r2SCAN gives monoclinic ordered W₀.₃₁₂₅Mo₀.₆₈₇₅ (Pm) an average QTAIM atomic volume of W of 16.6 Å³ and an average QTAIM atomic volume of Mo of 15.3 Å³. r2SCAN gives tetragonal Ca₂NiIr₃Ge₄ (P-4m2) a shear elastic modulus of 30.4 GPa, a Young's modulus of 84.8 GPa, a lateral contraction ratio ν of 0.39, a ρ_calc of 9.45 g/cm^3, a bulk modulus of 131 GPa and a universal elastic anisotropy index of 0.67. r2SCAN+rVV10 gives the 119Sn Mössbauer spectrum of monoclinic Rb₂SnTeS₂ (C2/m) a Sn isomer shift relative to CaSnO₃ or SnO₂ of 1.46 mm/s, a Sn quadrupole splitting of 1.30 mm/s, a V_zz at the Sn nucleus of -14.3 ×10²¹ V/m² and an asymmetry parameter of the electric field gradient at Sn of 0.76. r2SCAN predicts that monoclinic Ba₂BiAmO₆ (C2/m) has a largest on-site spin moment (sphere-integrated) of 4.21 μ_B.